Calculated properties

Task: estimate the r²SCAN on HSE06 geometries result for As on Ga's site in wurtzite GaN (P63mc) (charge +1, spin 1/2, about C3v symmetry, nucleus: Ga with 4 N at 1.93 to 1.94 Å, 1.93 Å from the atom with the most spin, mean of 3 alike) (remark: this charge is never the stable one).
Answer: ⁶⁹Ga quadrupole coupling constant -5.38 MHz and local spin population from Voronoi analysis 0.001 electrons

Task: estimate the HSE result for a vacancy of Ga in beta-Ga2O3 (C2/m) (charge -1, spin 1, on the Ga site with 4 O at a mean 1.84 Å, about C2h symmetry, nucleus: Ga with 6 O at 1.92 to 2.09 Å, 1.97 Å from the atom with the most spin, mean of 4 alike).
Answer: ⁶⁹Ga quadrupole coupling constant 12.1 MHz, η_Q 0.14, local spin population from Voronoi analysis -0.006 electrons, spin-up minus spin-down s occupation in the atom's PAW sphere -0.005 electrons, l = 1 component of the spin population in the atom's PAW sphere -0.007 electrons and d contribution to the site's PAW-sphere spin magnetisation 0.002 electrons